SnPtS4 (space group P-3m1), Sb substituting for Pt, 1 in 4
functional: rVV10
unit-cell parameter a: 3.702 Å
cell parameter along the c axis: 11.05 Å
mean dopant–neighbour distance over the 6 closest atoms: 2.645 Å
relative change in mean atomic volume: 2.511 %

BaCaNb2O6 (space group P4mm)
functional: GGA-PBE
unit-cell parameter a: 5.780 Å
cell parameter along the c axis: 4.085 Å

Sc2GeSiO7 (space group Cm)
functional: GGA-PBEsol
unit-cell parameter a: 6.477 Å
length of lattice vector b: 8.612 Å
cell parameter along the c axis: 4.823 Å
D_calc: 3.824 g/cc
mean NN distance: 1.753 Å
∠(a, c) of the conventional cell: 102.4 degrees

GaAlPAs (space group P3m1)
functional: r2SCAN meta-GGA
unit-cell parameter a: 3.926 Å
cell parameter along the c axis: 12.92 Å
D_calc: 3.900 g/cc
mean NN distance: 2.398 Å
shortest interatomic contact: 2.374 Å

Cs2Cd2Cl3Br3 (space group P-6m2)
functional: GGA-PBE
unit-cell parameter a: 7.750 Å
cell parameter along the c axis: 6.783 Å
D_calc: 3.938 g/cc
mean NN distance: 2.958 Å
mean Cd–neighbor distance (6 nearest neighbors): 2.745 Å

Al5PAs3Sb (space group R3m)
functional: DFT-LDA
unit-cell parameter a: 4.028 Å
cell parameter along the c axis: 49.45 Å

MgZnO2 (space group P3m1), Cd substituting for Mg (site 1 of 2), 1 in 8
functional: GGA-PBE
unit-cell parameter a: 3.318 Å
cell parameter along the c axis: 10.53 Å
mean dopant–neighbour distance over the 4 closest atoms: 2.188 Å
relative change in mean atomic volume: 2.182 %

CdTe (space group R3m), under +1% of biaxial strain in the (111) plane
functional: GGA-PBEsol
unit-cell parameter a: 4.621 Å
cell parameter along the c axis: 11.19 Å